Relaxed structures from a DFT study of Mn substituting for Ni at the (111) twin boundary in MnP-type NiSi

They can include metastable forms and reference structures, such as a clean host or a free molecule. Learned potentials proposed many of the starting structures, and made any amorphous part.

A slab (MnNi119Si120, net moment 2.2 μB), relaxed in r2SCAN with the first 42 atoms held:
240
Lattice="10.3848 6.2326 0 -7.9396 6.2326 0 0 0 37.08" pbc="T T F"
Si -6.46 6.604 17.323
Si -0.352 6.603 17.323
Si 5.756 6.603 17.323
Ni -4.723 5.061 17.432
Ni 1.385 5.062 17.432
Ni 7.494 5.061 17.432
Si -2.501 4.282 17.643
Si 3.607 4.282 17.643
Si 1.776 10.515 17.643
Ni 2.162 2.571 17.686
Si -0.055 3.265 17.675
Ni 0.33 8.804 17.686
Ni 6.438 8.804 17.686
Si -1.886 9.498 17.675
Si 4.222 9.498 17.675
Si -4.05 7.264 17.844
Si 2.059 7.263 17.844
Si 8.167 7.263 17.844
Ni 0.085 1.333 18.978
Ni -0.811 5.036 18.977
Ni 5.298 5.035 18.977
Ni -1.746 7.565 18.978
Ni 4.362 7.565 18.978
Ni 3.466 11.268 18.977
Si -4.04 7.27 20.108
Si 2.068 7.269 20.108
Si 8.176 7.269 20.108
Ni 2.168 2.575 20.275
Si -0.048 3.268 20.272
Si -2.494 4.283 20.309
Si 3.614 4.283 20.309
Ni 0.337 8.808 20.275
Ni 6.445 8.808 20.275
Si -1.879 9.5 20.272
Si 4.229 9.5 20.272
Si 1.783 10.516 20.309
Ni -4.713 5.064 20.511
Ni 1.395 5.064 20.511
Ni 7.504 5.064 20.511
Si -6.449 6.605 20.629
Si -0.341 6.605 20.629
Si 5.767 6.605 20.629
Ni -0.961 1 6.498
Ni -2.792 7.233 6.498
Ni 3.316 7.233 6.498
Ni -1.702 4.9 6.86
Ni 4.406 4.899 6.86
Ni 2.574 11.132 6.86
Si -5.632 5.254 7.185
Si 0.476 5.255 7.185
Si 6.585 5.254 7.184
Si 0.715 1.933 7.528
Si -1.793 2.803 7.473
Si 4.315 2.803 7.473
Si -1.116 8.166 7.529
Si 4.992 8.166 7.529
Si 2.484 9.036 7.473
Ni -3.953 3.65 7.609
Ni 2.155 3.65 7.609
Ni 0.324 9.883 7.609
Ni -5.075 7.37 7.869
Ni 1.033 7.37 7.869
Ni 7.141 7.37 7.868
Si -3.357 5.818 8.052
Si 2.751 5.817 8.052
Si 8.859 5.818 8.052
Ni -7.154 6.217 8.806
Ni -1.045 6.217 8.806
Ni 5.063 6.217 8.805
Ni -0.141 3.713 8.914
Ni 5.967 3.713 8.914
Ni 4.136 9.946 8.914
Si -4.02 4.028 9.793
Si 2.089 4.028 9.793
Si 0.257 10.26 9.793
Ni -2.258 2.537 9.916
Ni 3.851 2.537 9.916
Ni 2.019 8.77 9.916
Si 0.001 1.758 10.109
Si -5.479 6.99 10.11
Si 0.629 6.99 10.11
Si 6.737 6.99 10.11
Si -1.83 7.991 10.109
Si 4.278 7.991 10.109
Ni -3.239 6.22 10.315
Ni 2.869 6.22 10.315
Ni 8.977 6.22 10.315
Si -1.516 4.673 10.481
Si 4.593 4.673 10.481
Si 2.761 10.906 10.481
Ni -5.393 4.996 11.281
Ni 0.715 4.996 11.281
Ni 6.823 4.996 11.281
Ni 1.69 2.501 11.529
Ni -0.141 8.734 11.529
Ni 5.967 8.734 11.529
Si -2.16 2.815 12.206
Si 3.948 2.815 12.207
Si 2.116 9.048 12.206
Ni -0.445 1.293 12.439
Ni -2.277 7.526 12.439
Ni 3.832 7.526 12.439
Si -3.676 5.759 12.604
Si 2.432 5.759 12.604
Si 8.541 5.759 12.604
Si -6.137 6.749 12.669
Si -0.029 6.748 12.669
Si 6.079 6.748 12.669
Ni -1.428 4.984 12.791
Ni 4.68 4.984 12.79
Ni 2.848 11.217 12.791
Si 0.28 3.453 13.023
Si -1.551 9.686 13.023
Si 4.557 9.686 13.023
Ni -3.561 3.759 13.736
Ni 2.547 3.759 13.736
Ni 0.716 9.992 13.736
Ni -4.41 7.508 13.99
Ni 1.698 7.508 13.99
Ni 7.806 7.508 13.99
Si -0.323 1.558 14.73
Si -2.155 7.79 14.73
Si 3.954 7.79 14.73
Ni -6.545 6.265 14.98
Ni -0.437 6.265 14.98
Ni 5.672 6.265 14.98
Si -1.846 4.519 15.084
Si 4.263 4.519 15.084
Si 2.432 10.751 15.084
Si -4.31 5.504 15.171
Si 1.798 5.504 15.171
Si 7.906 5.504 15.171
Ni 0.403 3.722 15.306
Ni -1.428 9.955 15.307
Ni 4.68 9.955 15.307
Si 2.115 2.201 15.479
Si 0.284 8.434 15.48
Si 6.392 8.434 15.48
Ni -1.717 2.548 16.22
Ni -3.549 8.78 16.219
Ni 2.559 8.78 16.219
Ni -2.574 6.267 16.495
Ni 3.534 6.267 16.494
Ni 9.643 6.267 16.495
Ni -2.562 6.269 21.45
Ni 3.545 6.268 21.455
Ni 9.656 6.27 21.453
Ni -1.707 2.551 21.735
Ni -3.541 8.785 21.733
Ni 2.569 8.784 21.734
Si 2.126 2.202 22.477
Si 0.296 8.434 22.475
Si 6.404 8.431 22.476
Ni 0.415 3.721 22.639
Ni -1.414 9.954 22.628
Ni 4.695 9.955 22.631
Si -4.299 5.503 22.772
Si 1.809 5.503 22.78
Si 7.917 5.504 22.774
Si -1.831 4.522 22.873
Si 4.277 4.522 22.879
Si 2.444 10.755 22.872
Ni -6.535 6.267 22.98
Ni -0.428 6.265 22.972
Ni 5.681 6.266 22.977
Si -0.312 1.562 23.223
Si -2.143 7.793 23.213
Si 3.968 7.795 23.215
Ni -4.397 7.503 23.956
Ni 1.712 7.505 23.954
Ni 7.817 7.501 23.961
Ni -3.548 3.757 24.21
Ni 2.555 3.762 24.213
Ni 0.726 9.992 24.212
Si 0.305 3.451 24.937
Si -1.551 9.695 24.913
Si 4.573 9.683 24.919
Ni -1.407 4.989 25.18
Ni 4.677 4.993 25.192
Ni 2.863 11.22 25.172
Si -3.657 5.755 25.333
Si 8.555 5.756 25.345
Si -6.109 6.738 25.293
Si 6.098 6.742 25.294
Si -0.01 6.751 25.275
Si 2.447 5.769 25.352
Ni -0.419 1.288 25.512
Ni -2.263 7.525 25.498
Ni 3.859 7.532 25.5
Si -2.14 2.812 25.72
Si 3.962 2.816 25.721
Si 2.131 9.041 25.73
Ni 1.716 2.487 26.445
Ni -0.139 8.746 26.412
Ni 5.993 8.735 26.429
Ni -5.357 4.972 26.658
Ni 0.744 4.989 26.672
Ni 6.839 4.979 26.66
Si -1.485 4.664 27.486
Si 4.581 4.67 27.509
Si 2.775 10.917 27.477
Ni -3.2 6.194 27.604
Ni 9.004 6.219 27.619
Mn 2.826 6.236 27.745
Si 0.05 1.713 27.841
Si 0.559 7.005 27.821
Si -1.799 7.953 27.822
Si 4.324 7.984 27.826
Si -5.462 6.93 27.874
Si 6.749 6.955 27.857
Ni -2.224 2.489 27.984
Ni 3.885 2.456 27.977
Ni 2.014 8.776 27.993
Si -3.932 4.049 28.165
Si 2.168 4.013 28.205
Si 0.313 10.305 28.16
Ni 6.01 3.694 28.945
Ni 4.202 9.963 28.937
Ni -0.1 3.684 28.972
Ni -7.164 6.184 29.251
Ni -1.075 6.196 29.252
Ni 5.066 6.203 29.258
Si -3.209 5.879 30.003
Si 9.019 5.878 30.009
Ni 1.12 7.31 30.007
Si 2.979 5.752 30.107
Ni -5.064 7.33 30.106
Ni 7.15 7.332 30.091
Si 4.359 2.736 30.338
Ni -3.87 3.606 30.333
Si 2.561 8.976 30.315
Ni 0.412 9.816 30.314
Si 0.625 1.923 30.419
Si -1.747 2.718 30.353
Ni 2.204 3.552 30.394
Si -1.168 8.19 30.385
Si 4.933 8.212 30.39
Si 0.647 5.208 30.511
Si -5.481 5.185 30.612
Si 6.745 5.177 30.581

A slab (MnNi119Si120, net moment 2.4 μB), relaxed in r2SCAN with the first 42 atoms held:
240
Lattice="10.3848 6.2326 0 -7.9396 6.2326 0 0 0 37.08" pbc="T T F"
Si -6.46 6.604 17.323
Si -0.352 6.603 17.323
Si 5.756 6.603 17.323
Ni -4.723 5.061 17.432
Ni 1.385 5.062 17.432
Ni 7.494 5.061 17.432
Si -2.501 4.282 17.643
Si 3.607 4.282 17.643
Si 1.776 10.515 17.643
Ni 2.162 2.571 17.686
Si -0.055 3.265 17.675
Ni 0.33 8.804 17.686
Ni 6.438 8.804 17.686
Si -1.886 9.498 17.675
Si 4.222 9.498 17.675
Si -4.05 7.264 17.844
Si 2.059 7.263 17.844
Si 8.167 7.263 17.844
Ni 0.085 1.333 18.978
Ni -0.811 5.036 18.977
Ni 5.298 5.035 18.977
Ni -1.746 7.565 18.978
Ni 4.362 7.565 18.978
Ni 3.466 11.268 18.977
Si -4.04 7.27 20.108
Si 2.068 7.269 20.108
Si 8.176 7.269 20.108
Ni 2.168 2.575 20.275
Si -0.048 3.268 20.272
Si -2.494 4.283 20.309
Si 3.614 4.283 20.309
Ni 0.337 8.808 20.275
Ni 6.445 8.808 20.275
Si -1.879 9.5 20.272
Si 4.229 9.5 20.272
Si 1.783 10.516 20.309
Ni -4.713 5.064 20.511
Ni 1.395 5.064 20.511
Ni 7.504 5.064 20.511
Si -6.449 6.605 20.629
Si -0.341 6.605 20.629
Si 5.767 6.605 20.629
Ni -0.978 0.976 6.462
Ni -2.787 7.244 6.511
Ni 3.283 7.239 6.486
Ni 2.574 11.165 6.846
Ni -1.699 4.871 6.855
Ni 4.398 4.918 6.862
Si 0.478 5.344 7.076
Si -5.627 5.245 7.183
Si 6.583 5.244 7.186
Si 0.715 1.886 7.533
Si -1.813 2.772 7.482
Si 4.305 2.818 7.473
Si -1.125 8.21 7.525
Si 4.97 8.153 7.525
Si 2.492 9.064 7.463
Ni -3.966 3.636 7.605
Ni 2.143 3.67 7.577
Ni 0.331 9.905 7.606
Ni 1.03 7.405 7.848
Ni -5.066 7.362 7.873
Ni 7.123 7.361 7.852
Si -3.349 5.801 8.038
Si 2.734 5.828 8.049
Si 8.862 5.836 8.064
Mn -0.111 3.743 8.845
Ni -7.131 6.173 8.821
Ni 5.068 6.215 8.813
Ni -1.057 6.254 8.769
Ni 5.968 3.733 8.924
Ni 4.142 9.933 8.92
Si -4.014 4.035 9.789
Si 2.142 4.033 9.793
Si 0.258 10.256 9.794
Ni -2.258 2.547 9.932
Ni 3.873 2.525 9.937
Ni 2.016 8.762 9.909
Si 0.001 1.735 10.082
Si -5.471 6.986 10.115
Si 0.627 6.976 10.09
Si 6.748 6.99 10.105
Si -1.82 7.997 10.101
Si 4.282 7.985 10.111
Ni -3.24 6.226 10.311
Ni 2.873 6.221 10.314
Ni 8.985 6.208 10.326
Si -1.512 4.703 10.486
Si 4.593 4.672 10.491
Si 2.767 10.887 10.49
Ni -5.39 4.991 11.282
Ni 0.734 4.996 11.284
Ni 6.827 4.999 11.28
Ni 1.681 2.502 11.51
Ni -0.136 8.727 11.528
Ni 5.98 8.736 11.523
Si -2.154 2.817 12.216
Si 3.944 2.813 12.218
Si 2.118 9.038 12.206
Ni -0.442 1.289 12.439
Ni -2.276 7.526 12.434
Ni 3.84 7.521 12.437
Si -3.678 5.761 12.603
Si 2.44 5.76 12.607
Si 8.542 5.757 12.61
Si -0.02 6.742 12.663
Si 6.084 6.748 12.673
Si -6.139 6.752 12.665
Ni -1.43 4.99 12.791
Ni 4.686 4.981 12.797
Ni 2.851 11.211 12.791
Si 0.278 3.453 13.017
Si -1.544 9.684 13.022
Si 4.561 9.681 13.02
Ni -3.562 3.76 13.738
Ni 2.544 3.76 13.736
Ni 0.721 9.988 13.739
Ni -4.411 7.507 13.991
Ni 1.699 7.507 13.992
Ni 7.807 7.507 13.994
Si -0.322 1.558 14.729
Si -2.157 7.789 14.728
Si 3.956 7.79 14.729
Ni -6.544 6.266 14.979
Ni -0.438 6.267 14.976
Ni 5.672 6.263 14.982
Si -1.845 4.52 15.084
Si 4.262 4.517 15.086
Si 2.433 10.752 15.085
Si -4.31 5.505 15.173
Si 1.796 5.505 15.171
Si 7.907 5.502 15.172
Ni 0.403 3.722 15.304
Ni -1.428 9.953 15.306
Ni 4.68 9.954 15.305
Si 2.115 2.202 15.479
Si 0.283 8.433 15.48
Si 6.392 8.433 15.48
Ni -1.718 2.548 16.218
Ni -3.548 8.78 16.22
Ni 2.561 8.78 16.219
Ni -2.573 6.267 16.496
Ni 3.534 6.267 16.494
Ni 9.643 6.268 16.495
Ni -2.56 6.27 21.451
Ni 3.548 6.27 21.451
Ni 9.656 6.27 21.45
Ni -1.707 2.551 21.734
Ni -3.539 8.784 21.734
Ni 2.569 8.784 21.734
Si 2.128 2.2 22.477
Si 0.297 8.432 22.477
Si 6.405 8.432 22.477
Ni 0.418 3.721 22.634
Ni -1.413 9.954 22.634
Ni 4.695 9.954 22.634
Si -4.299 5.506 22.773
Si 1.809 5.506 22.773
Si 7.917 5.506 22.773
Si -1.832 4.523 22.87
Si 4.277 4.523 22.87
Si 2.445 10.756 22.87
Ni -6.535 6.266 22.979
Ni -0.426 6.266 22.979
Ni 5.682 6.266 22.978
Si -0.311 1.56 23.217
Si -2.142 7.793 23.217
Si 3.966 7.792 23.217
Ni -4.397 7.505 23.961
Ni 1.711 7.505 23.961
Ni 7.819 7.505 23.961
Ni -3.55 3.761 24.211
Ni 2.558 3.761 24.21
Ni 0.727 9.994 24.21
Si 0.297 3.451 24.923
Si -1.534 9.683 24.923
Si 4.574 9.683 24.923
Ni -1.416 4.989 25.171
Ni 4.692 4.988 25.171
Ni 2.861 11.221 25.171
Si -3.66 5.759 25.341
Si 2.448 5.759 25.341
Si 8.556 5.759 25.341
Si -6.112 6.742 25.293
Si -0.004 6.742 25.293
Si 6.104 6.742 25.293
Ni -0.422 1.29 25.507
Ni -2.253 7.523 25.507
Ni 3.855 7.523 25.507
Si -2.145 2.816 25.722
Si 3.963 2.816 25.722
Si 2.132 9.049 25.722
Ni 1.708 2.498 26.433
Ni -0.123 8.73 26.433
Ni 5.985 8.73 26.433
Ni -5.367 4.978 26.662
Ni 0.742 4.978 26.662
Ni 6.85 4.978 26.662
Si -1.503 4.681 27.48
Si 4.605 4.681 27.48
Si 2.774 10.913 27.48
Ni -3.214 6.213 27.619
Ni 2.895 6.213 27.618
Ni 9.003 6.213 27.618
Si 0.033 1.729 27.831
Si -1.799 7.962 27.831
Si 4.309 7.962 27.831
Si -5.475 6.952 27.867
Si 0.633 6.952 27.867
Si 6.742 6.952 27.866
Ni -2.242 2.499 27.985
Ni 3.866 2.5 27.985
Ni 2.034 8.732 27.985
Si -3.955 4.054 28.171
Si 2.153 4.055 28.172
Si 0.322 10.287 28.172
Ni -0.107 3.716 28.951
Ni 6.001 3.716 28.951
Ni 4.17 9.948 28.951
Ni -7.186 6.203 29.249
Ni -1.078 6.203 29.25
Ni 5.03 6.202 29.249
Si -3.224 5.885 30.004
Si 2.885 5.889 30.007
Si 8.993 5.887 30.006
Ni -5.084 7.358 30.093
Ni 1.023 7.358 30.093
Ni 7.132 7.358 30.093
Si -1.765 2.759 30.346
Si 4.343 2.76 30.346
Ni -3.908 3.615 30.336
Ni 2.201 3.616 30.337
Si 2.511 8.991 30.346
Ni 0.37 9.849 30.337
Si 0.618 1.974 30.392
Si -1.213 8.208 30.392
Si 4.894 8.205 30.392
Si -5.508 5.21 30.598
Si 0.601 5.211 30.596
Si 6.709 5.21 30.597
